Computed values

r2SCAN+rVV10 gives Cu4AlP2 (Cm) a ρ of 5.44 g/cc, an energy relative to competing phases of 218 meV atom⁻¹, an atomization energy per atom of 3.95 eV/atom and a DOS at EF of 0.17 per eV per atom.
r2SCAN+DMFT at 600 K with a fixed double counting, paramagnetic predicts that As6 Co4 Fe2 K3 (No. 12) (double counting: fixed, kelvin: 600) has a paramagnetic DMFT band gap of 0.0 eV, a largest long-time local moment (z component, paramagnetic DMFT) of 0.64 μB and a maximum instantaneous local moment along a single axis (DMFT) of 1.98 μB.
r2SCAN gives C3 Mo2 V2(31-1) (No. 12) a surface formation energy of 1.77 J/m².
r2SCAN predicts that As2 Ba1 Ti1 (No. 64) has a formation enthalpy of -1.09 eV/atom.
r2SCAN predicts that Be1 F6 Si1 (No. 148) has a total magnetic moment per atom of 0.00 μB per atom.
r2SCAN gives TaNi3CuZn2Ga (P4/nmm) an atomic volume of 12.6 Å³ per atom.
r2SCAN predicts that Co9 Nb6 Sb8 (No. 216) has a ρ of 8.33 g/cc, an energy relative to competing phases of 71 meV atom⁻¹ and an atomization energy per atom of 4.68 eV/atom.
r2SCAN gives Mg7 S24 Sc5 Ti6 (No. 164) a formation enthalpy of -1.78 eV/atom.
HSE06 predicts that Al2 Mg1 N4 Si1 (No. 31) has a calculated minimum direct energy gap of 5.81 eV, a ρ of 3.22 g/cc and an energy relative to competing phases of 4 meV atom⁻¹.
r2SCAN predicts that Ag2 Al1 Ga1 O4 (No. 11) has a calculated bandgap energy of 1.14 eV.
r2SCAN+U gives Ge2 Mg1 O6 V1 (No. 148) a shear modulus of 106 GPa and a tensile modulus of 270 GPa.
r2SCAN gives B8 Os7 Re1 Th2 (No. 1) a total magnetic moment per atom of 0.00 μB per atom.